First-principles data

formula, symmetry, theory, remark, energy of mixing from ZrO2 and SnO2 in the P42/nmc structure [meV/atom]
tetragonal ZrSnO4, I4_1/a, HSE12, doubtful: it includes the strain energy of another functional's geometry, -25.23